According to r2SCAN+rVV10, Ca5Sb3 (P6_3/mcm, No. 193) has a d(log moment)/d(log volume) of -0.19 and a bulk modulus of elasticity of 38.5 GPa.
At the r2SCAN meta-GGA level, LaRhIrGa2 (P4/nmm, No. 129) shows an imaginary part of the interband dielectric function at 3 eV of 16 and an imaginary part of the interband dielectric function at 5 eV of 6.4.
At the r2SCAN meta-GGA level, CaEu(CN2)Br2 (Cm) shows a C46 of 4.4 GPa.
At the HSE06 hybrid DFT level, lacunar spinel AlV4S8 (F-43m, No. 216) shows a calculated minimum direct energy gap of 0.99 eV.